First-principles data

compound & symmetry & system & theory & result \\
\hline
NiAu & R-3m & on the lattice of PdAu & WC & density of states N(E) averaged over approximately E$_{F}$ ± 0.2 eV 1.518 states/eV per atom; Fermi velocity averaged over the Fermi surface 2.613 10⁵ m/s; spin polarization P close to the Fermi level -72.76 %; highest spin moment of any atom 0.589 μ_B \\
NiAg$_{3}$O$_{6}$ & Cmmm & - & MS0 & density of states N(E) averaged over approximately E$_{F}$ ± 0.2 eV 0.493 states/eV per atom \\
TaCo$_{5}$Al$_{4}$ & P4/mmm & at 6 GPa & OFR2 & density of states N(E) averaged over approximately E$_{F}$ ± 0.2 eV 0.362 states/eV per atom \\
YIrAl & P-62m & on the lattice of UIrAl & N12 & density of states N(E) averaged over approximately E$_{F}$ ± 0.2 eV 0.776 states/eV per atom \\